Computed values

When rhombohedral Mg₃CrO₆ in #146 is calculated with MACE-MPA-0 (machine-learned potential), the softest optical mode frequency at q = 0 (negative if unstable) is 157.3 cm⁻¹.
We ran DFT (r2SCAN) on tetragonal Sr₄BaO₅ in #87 and found that its V/N is 18 Å³/atom.
We ran MACE-MPA-0 (machine-learned potential) on EuMg2Au2 in I4/mmm and found that its softest optical mode frequency at q = 0 (negative if unstable) is 56.50 cm⁻¹.
We ran DFT (r2SCAN) on hexagonal Co₇Pd in #187 and found that its E_f is 0.0 eV atom⁻¹.
When monoclinic TiHf₂NbO₈ in #8 (+1.2% uniaxial strain along [001]) is calculated with DFT (r2SCAN), the length of lattice vector a is 10.81 Å, the b-axis length is 3.929 Å, the cell parameter along the c axis is 7.971 Å, the volumetric mass density is 6.592 g/cc, the mean NN distance is 2.013 Å and the shortest center-to-vertex distance in the Nb coordination polyhedron is 2.004 Å.
We ran DFT (r2SCAN) on cubic Cu₄Al in #198 (-1% biaxial strain in the (110) plane) and found that its V/N is 12 Å³/atom.
When monoclinic Y₂FeC₂ in #12 (spins alternating (100) planes) is calculated with TM, the electronic density of states near the Fermi level (within about 0.2 eV) is 0.609 states/eV per atom and the maximum site-projected spin moment is 1.170 Bohr magnetons.
We ran HSE06+D3 on triclinic C₁₀H₈Br₂F₂Sb₂Pt in #2 (+2% biaxial strain in the (100) plane) and found that its longest center-to-vertex distance in the C coordination polyhedron is 1.398 Å.
When tetragonal Mg₂SnSiN₄ in #82 (-4.5% biaxial strain in the (001) plane) is calculated with hybrid DFT (HSE06), the calculated E_gap is 3.6 eV.
When tetragonal GeS₂ in #122 (+2% biaxial strain in the (100) plane) is calculated with DFT-PBEsol, the electron effective mass is 0.89 m_0.
We ran r²SCAN+D3(BJ) on rhombohedral Bi₈Te₃ in #166 (-1% uniaxial strain along [0001]) and found that its mean transverse strain ε_trans is 0.244 %.
We ran r²SCAN+SOC on orthorhombic Ir₄AgCu in #38 and found that its electronic density of states near the Fermi level (within about 0.2 eV) is 1.114 states/eV per atom.
When orthorhombic Cs₄Sn₂Cl₄IBr₃ in #38 is calculated with DFT (r2SCAN), the V/N is 41 Å³/atom.
When rhombohedral NaLiGeTeO₆ in #146 (+1% biaxial strain in the (0001) plane) is calculated with GLLB-SC, the calculated E_gap is 5.9 eV.
We ran AK13 on Tl3TeO3F3 in R3 and found that its median energy of optical transitions is 8.476 eV.
We ran Stillinger-Weber (force field) on orthorhombic CdHg₃Te₄ in #31 and found that its V/N is 34 Å³/atom.
We ran PET-OMAD-S (machine-learned potential) on orthorhombic HfZr₂Ru₄Ge₂Si₂ in #71 and found that its E_f is -0.8 eV atom⁻¹.
We ran DFT (r2SCAN) on SrFeRhAs2 in F222 (F222 order) and found that its E_f is -0.7 eV atom⁻¹.
We ran hybrid DFT (HSE06) on Ca4N2Se in Cmcm (at 10 GPa) and found that its length of lattice vector a is 3.592 Å, its b-axis length is 11.77 Å, its cell parameter along the c axis is 11.69 Å, its volumetric mass density is 3.594 g/cc, its mean NN distance is 2.399 Å and its shortest center-to-vertex distance in the N coordination polyhedron is 2.291 Å.
When dreyerite (BiVO₄) is calculated with DFT (r2SCAN), the Debye temperature from elastic constants is 339.1 K.
When tetragonal Sc₃IrZn₂ in #139 (I4/mmm order with 56% unlike pairs) is calculated with DFT (r2SCAN), the volumetric mass density is 7.139 g/cc, the mean NN distance is 2.820 Å, the length of lattice vector a is 4.648 Å and the cell parameter along the c axis is 19.72 Å.
When hexagonal TiNi₆Ge₆ in #191 is calculated with hybrid DFT (HSE06), the magnetic moment per atom is 0.3 μB per atom.
When rhombohedral Pb₅Sn₂Se₂Te₅ in #160 (at 1 GPa) is calculated with SevenNet-l3i5 (machine-learned potential), the V/N is 32 Å³/atom.
When orthorhombic BaPb₃O₄ in #65 is calculated with HSE12, the calculated E_gap is 1.1 eV.